1. a-SiO2/a-InGaZnO4 stack (model 2), O vacancy with added F (charge +1; 0.5 Å into the amorphous SiO2 from the interface; nearest its centre are F at 0.0 Å, Si at 1.6 Å and In at 2.3 Å) in a stack: PBEsol on HSE06 geometries (remark: atoms' shifts narrowly missed their lab check; one small model of the interface; includes a wider rearrangement of the stack) change in O 1s binding energy on introducing the defect (initial-state model, single atom, lower in value of 2 kinds of site 3.1 Å from the defect centre) -0.93 eV, defect-induced initial-state O 1s binding-energy shift for one atom 3.1 Å from the defect center (higher-valued of 2 site types at that distance) 0.73 eV, defect-induced O 1s core-level binding-energy shift without final-state effects, for an individual atom 3.2 Å from the defect centre 0.37 eV, defect-induced Si 2p core-level binding-energy shift without final-state effects, for an individual atom 3.2 Å from the defect centre 0.56 eV, defect-induced O 1s core-level binding-energy shift without final-state effects, for an individual atom 3.3 Å from the defect centre 0.45 eV, defect-induced Si 2p core-level binding-energy shift without final-state effects, for an individual atom 3.3 Å from the defect centre -0.11 eV
2. Si(001)/SiO2/HfO2 stack, O vacancy (charge 0; 1.1 Å into the amorphous HfO2 from the SiO2/HfO2 interface nearest the channel's upper face; nearest its centre are Hf at 2.0 Å, Hf at 2.1 Å and Hf at 2.2 Å) in a stack: PBEsol on HSE06 geometries (remark: atoms' shifts narrowly missed their lab check; one small model of the interface) defect-induced O 1s core-level binding-energy shift without final-state effects, for an individual atom 3.4 Å from the defect centre -0.02 eV, defect-induced O 1s core-level binding-energy shift without final-state effects, for an individual atom 3.5 Å from the defect centre 0.00 eV, defect-induced Si 2p core-level binding-energy shift without final-state effects, for an individual atom 3.6 Å from the defect centre 0.04 eV